{"compound": "SnPtS4", "space_group": "P-4m2", "method": "optB88-vdW", "energy relative to the Imma order [meV/atom]": -3.345}
{"compound": "tetragonal Ni12AlSb3", "space_group": "P4/mmm", "system": "in the Ni12AlAs3 lattice", "method": "DFT-PBEsol", "bulk modulus [GPa]": 296}